{"formula": "ordered In₀.₅Ga₀.₅F₂", "sg": "C2/m, no. 12", "xc": "HSE06 hybrid DFT", "calculated energy gap [eV]": 3.32}
{"formula": "ordered Ge₀.₅Si₀.₅", "sg": "C2/m, no. 12", "xc": "r2SCAN meta-GGA", "calculated energy gap [eV]": 1.11, "expt.": "Ge0.5Si0.5 (alloy, amorphous): optical gap 1.43 eV (film, hydrogenated a-Si,Ge:H, about 50 at.% Ge, magnetron sputtered, Tauc plot)"}